| Formula | Symmetry | Method | Result |
|---|---|---|---|
| Na2AgAsO4 | Pmn21 | r²SCAN | mean Bader basin volume (Na) 8.8 Å³; mean Bader basin volume (Ag) 23.4 Å³; mean Bader basin volume (As) 8.0 Å³; mean Bader basin volume (O) 17.3 Å³ |
| YSc2Al | Immm | r²SCAN | mean Bader basin volume (Y) 19.9 Å³; mean Bader basin volume (Sc) 18.1 Å³; mean Bader basin volume (Al) 36.5 Å³ |
| KNaB12H12 | P1 | r²SCAN | mean Bader basin volume (K) 22.4 Å³; mean Bader basin volume (Na) 10.0 Å³; mean Bader basin volume (B) 6.7 Å³; mean Bader basin volume (H) 11.7 Å³ |
| FeMoO₄ | No. 13 | r2SCAN+U | mean Bader basin volume (Fe) 9.3 Å³; mean Bader basin volume (Mo) 8.7 Å³; mean Bader basin volume (O) 12.2 Å³ |
| KAcO₂ | No. 166 | r²SCAN | mean Bader basin volume (K) 20.8 Å³; mean Bader basin volume (Ac) 22.9 Å³; mean Bader basin volume (O) 18.5 Å³ |
| InTiSbO₆ | No. 163 | r²SCAN | mean Bader basin volume (In) 11.9 Å³; mean Bader basin volume (Ti) 6.8 Å³; mean Bader basin volume (Sb) 8.8 Å³; mean Bader basin volume (O) 12.9 Å³ |
| V₂Ga₅ | No. 127 | r²SCAN | mean Bader basin volume (V) 11.4 Å³; mean Bader basin volume (Ga) 17.1 Å³ |
| Zr5In4 | P63/mcm | r²SCAN | mean Bader basin volume (Zr) 18.6 Å³; mean Bader basin volume (In) 27.2 Å³ |
| La5Ag2Al | I4/mcm | r²SCAN | mean Bader basin volume (La) 28.6 Å³; mean Bader basin volume (Ag) 31.2 Å³; mean Bader basin volume (Al) 37.3 Å³ |
| La₂YSb₃ | No. 164 | r2SCAN+rVV10 | mean Bader basin volume (La) 24.2 Å³; mean Bader basin volume (Y) 17.4 Å³; mean Bader basin volume (Sb) 44.1 Å³ |
| Sc₆Fe₂Pd | No. 71 | r²SCAN | mean Bader basin volume (Sc) 14.9 Å³; mean Bader basin volume (Fe) 25.9 Å³; mean Bader basin volume (Pd) 36.3 Å³ |
| FePt8Cu2 | C2/m | r²SCAN | mean Bader basin volume (Fe) 9.4 Å³; mean Bader basin volume (Pt) 16.1 Å³; mean Bader basin volume (Cu) 10.3 Å³ |
| MnV₄S₈ | No. 194 | r²SCAN | mean Bader basin volume (Mn) 10.9 Å³; mean Bader basin volume (V) 9.1 Å³; mean Bader basin volume (S) 21.9 Å³ |
| PbNi₂F₆ | No. 162 | r2SCAN+U | mean Bader basin volume (Pb) 22.2 Å³; mean Bader basin volume (Ni) 8.8 Å³; mean Bader basin volume (F) 14.5 Å³ |
| Cs₃RbZn₂F₉ | No. 164 | r²SCAN | mean Bader basin volume (Cs) 32.0 Å³; mean Bader basin volume (Rb) 22.1 Å³; mean Bader basin volume (Zn) 8.3 Å³; mean Bader basin volume (F) 14.4 Å³ |
| Rh₂PtZn₄ | No. 139 | r²SCAN | mean Bader basin volume (Rh) 17.8 Å³; mean Bader basin volume (Pt) 19.6 Å³; mean Bader basin volume (Zn) 12.3 Å³ |
| NaGa₂VO₆ | No. 15 | r²SCAN | mean Bader basin volume (Na) 9.0 Å³; mean Bader basin volume (Ga) 8.1 Å³; mean Bader basin volume (V) 7.6 Å³; mean Bader basin volume (O) 16.4 Å³ |
| TlAuUS₃ | No. 63 | r2SCAN+rVV10 | mean Bader basin volume (Tl) 28.2 Å³; mean Bader basin volume (Au) 22.8 Å³; mean Bader basin volume (U) 19.4 Å³; mean Bader basin volume (S) 26.1 Å³ |
| L12 ScGa₃ | No. 221 | r²SCAN | mean Bader basin volume (Sc) 11.2 Å³; mean Bader basin volume (Ga) 18.8 Å³ |
| La2NiRh3 | R-3m | r²SCAN | mean Bader basin volume (La) 19.3 Å³; mean Bader basin volume (Ni) 13.9 Å³; mean Bader basin volume (Rh) 18.5 Å³ |
| Ti₃Rh₂Ir | No. 123 | r²SCAN | mean Bader basin volume (Ti) 9.4 Å³; mean Bader basin volume (Rh) 19.8 Å³; mean Bader basin volume (Ir) 20.9 Å³ |
| CoNi3 | I4/mmm | r²SCAN | mean Bader basin volume (Co) 10.3 Å³; mean Bader basin volume (Ni) 10.6 Å³ |
| MnZn₈ | No. 139 | r²SCAN | mean Bader basin volume (Mn) 13.0 Å³; mean Bader basin volume (Zn) 14.2 Å³ |
| CrO(PO4) | Cc | r2SCAN+U | mean Bader basin volume (Cr) 6.8 Å³; mean Bader basin volume (P) 2.8 Å³; mean Bader basin volume (O) 14.3 Å³ |
| Na3InBr6 | P-31c | r2SCAN+rVV10 | mean Bader basin volume (Na) 9.7 Å³; mean Bader basin volume (In) 15.1 Å³; mean Bader basin volume (Br) 40.9 Å³ |
| Y₂Mn₃Si₅ | No. 128 | r²SCAN | mean Bader basin volume (Y) 14.5 Å³; mean Bader basin volume (Mn) 12.5 Å³; mean Bader basin volume (Si) 17.8 Å³ |
| Li₃IrF₇ | No. 8 | r²SCAN | mean Bader basin volume (Li) 3.2 Å³; mean Bader basin volume (Ir) 12.2 Å³; mean Bader basin volume (F) 16.0 Å³ |
| PdPtAu₂Sn₆ | No. 14 | r²SCAN | mean Bader basin volume (Pd) 20.3 Å³; mean Bader basin volume (Pt) 24.1 Å³; mean Bader basin volume (Au) 24.4 Å³; mean Bader basin volume (Sn) 22.5 Å³ |
| MgPt₆Al₅ | No. 12 | r²SCAN | mean Bader basin volume (Mg) 5.0 Å³; mean Bader basin volume (Pt) 24.0 Å³; mean Bader basin volume (Al) 5.3 Å³ |
| C₄H₁₄Cl₂N₂Pd | No. 14 | r2SCAN+rVV10 | mean Bader basin volume (N) 9.4 Å³; mean Bader basin volume (H) 6.1 Å³; mean Bader basin volume (Pd) 20.0 Å³; mean Bader basin volume (C) 9.2 Å³; mean Bader basin volume (Cl) 30.8 Å³ |
| ZrV₄Mo₅ | No. 123 | r²SCAN | mean Bader basin volume (Zr) 14.5 Å³; mean Bader basin volume (V) 10.9 Å³; mean Bader basin volume (Mo) 18.6 Å³ |
| C₁₅H₁₀O₃ | No. 9 | r2SCAN+rVV10 | mean Bader basin volume (C) 10.2 Å³; mean Bader basin volume (H) 5.9 Å³; mean Bader basin volume (O) 15.9 Å³ |